DFT results

transition-state theory on HSE06-D3(BJ)//r²SCAN+rVV10 with a ωB97M-V cluster correction predicts that the reaction O-Zr(C5H5)(NMe2)2* + H2O2 → O-Zr(C5H5)(NMe2)(OOH)* + HNMe2 (co-reactant's ligand exchange; following O-H* + ZrCp(NMe2)3 → O-Zr(C5H5)(NMe2)2* + HNMe2; the grafted Zr is bonded to one O of the surface) on (101)-oriented alpha-cristobalite SiO2 with a silanol number of 4.9 OH/nm2 (all single silanols) (simulation box cross-sectional area: 1.63 nm2) (remark: r2SCAN+rVV10 missed its lab check on barriers; a barrierless path may exist; a lower path may exist) has a decadic logarithm of the rate of passage over the barrier (s⁻¹ per empty site) starting from gas at 1 Torr and 100 °C of 4.7, a decadic logarithm of the rate of passage over the barrier (s⁻¹ per empty site) starting from gas at 1 Torr and 200 °C of 3.8, a decadic logarithm of the rate of passage over the barrier (s⁻¹ per empty site) starting from gas at 1 Torr and 300 °C of 3.3 and a decadic logarithm of the rate of passage over the barrier (s⁻¹ per empty site) starting from gas at 1 Torr and 400 °C of 2.9.